Calculated properties

We ran r2SCAN-L on C1 V3 Zr3 [Fd-3m] and found that its electronic DOS in a window of about ±0.4 eV centered on the Fermi energy is 1.333 states/eV per atom.

We ran r2SCAN meta-GGA on a neutral Ti vacancy in Ti6Al2O [Fm-3m] (36-atom cell, from the pure elements) and found that its formation energy is 2.54 eV.

We ran r2SCAN meta-GGA on the (10-10) surface of TiNiGa [P-62m] (17.4 Å film) and found that its E_vac − EF is 4.24 eV.

When the point defect Au_{Pt} (6-fold site) in AuBe5-type UPt5 (20% Au substitution) is calculated with DFT (PBEsol), the electronic DOS in a window of about ±0.4 eV centered on the Fermi energy is 1.533 states/eV per atom, the degree of spin polarisation around EF is 66.78 %, the total magnetization of the cell is 1.186 μ_B and the highest spin moment of any atom is 1.306 μ_B.

We ran OFR2 on the neutral point defect Ir_{W} in Ir7 W1 [Fm-3m] (supercell of 32 atoms, under tungsten-rich conditions) and found that its formation energy is 1.43 eV.

When a two-dimensional (2D) nanosheet of Cl1 Sb1 Se1 [R-3m] (thickness of 3 layers) is calculated with TASK, the CBM effective mass is 0.23 m_0.

We ran r2SCAN+SOC on TaRhCu4 [F-43m] (remark: doubtful: it includes the strain energy of another functional's geometry) and found that its ΔHf is -0.15 eV atom⁻¹.

We ran AM05 on Co5 Cu2 Ru1 [P-6m2] and found that its electronic DOS in a window of about ±0.4 eV centered on the Fermi energy is 1.041 states/eV per atom, its degree of spin polarisation around EF is -30.96 % and its highest spin moment of any atom is 1.561 μ_B.

We ran r2SCAN+rVV10 on In3 Pd12 W1 [P4/mmm] and found that its electronic DOS in a window of about ±0.4 eV centered on the Fermi energy is 0.471 states/eV per atom.

When the neutral point defect Rb_{Au} in Au1 Mg1 Rb1 Te2 [C2/m] (30 atoms per supercell) is calculated with DD-RSH-CAM, the theoretical largest eigenvalue gap in the neighborhood of the Fermi level is 2.988 eV and the theoretical occupied-unoccupied gap is 2.988 eV.

When Cu4 In1 La1 [F-43m] is calculated with SCAN, the ΔHf is -0.25 eV atom⁻¹.

We ran DFT (PBEsol) on the neutral point defect Au_{i} in Au10 Sr1 Zn2 [P-1] (26 atoms per supercell) and found that its electronic DOS in a window of about ±0.4 eV centered on the Fermi energy is 0.283 states/eV per atom.